Simulation summary

Crystal & Symmetry & Case & Functional & Result \\
\hline
La$_6$AgIn$_5$(010) surface & Cmmm, orthorhombic & film thickness 8.2 Å & r2SCAN & electron work function 3.5 eV \\
Ti2NbCN2 & I4/mmm & neutral C interstitial, 30-atom cell & OFR2 & density of states within about 0.4 eV of the Fermi energy 0.357 states/eV per atom \\